Calculated properties

CsSiH3 [R3m]; r2SCAN; volumetric mass density: 2.27 g cm⁻³; energy relative to competing phases: 67 meV atom⁻¹; E_coh: 2.66 eV/atom